Simulation summary

We ran r²SCAN on PtY3Rb3O8 (space group R-3m) and found that its effective hole mass parallel to the ab plane is 2.1 m_e and its hole effective mass along c is 4.3 m_e.